Calculated properties

Formula, Space group, System, Method, Result
TiBi, P4/nmm, -, r2SCAN+D4, bulk modulus K 38 GPa
Sc6O5N, C2/m, spin-orbit: if heavy, r²SCAN, "logarithmic average phonon frequency ω_log in r2SCAN, including any spin-orbit correction 34.0 meV; clean-limit London penetration depth (r2SCAN, with any spin-orbit correction) 46 nm; intrinsic coherence length ξ0 (r²SCAN, SOC-corrected where applicable) 168 nm; r2SCAN Fermi-surface spread of the superconducting gap Δk, including any spin-orbit correction 57 %; λep⟨(ħω)²⟩ in r²SCAN, including any correction for spin–orbit coupling 752 meV²; thermodynamic critical magnetic field at 0 K 33 mT"